Computed values

Compound & Space group & Method & Result \\
\hline
Al$_4$CON$_2$ & Pmn2$_1$, No. 31 & DFT (r2SCAN) & total magnetic moment per atom 0.00 μB/atom \\
Cr$_3$SnS$_3$ & Cm, No. 8 & DFT (r2SCAN) & volume per atom 18.4 Å3/atom \\